Experiment gives Al2O3 (R-3c) a mean surface energy of 1 J/m² (from equilibrium with liquid nickel, sessile drop). According to r2SCAN, an α-alumina(01-15) slab in R-3c, rhombohedral has a surface energy of 2.26 J/m2.
According to r2SCAN, a ZrTi3O8(101) slab in C222, orthorhombic has a surface energy of 0.79 J/m2.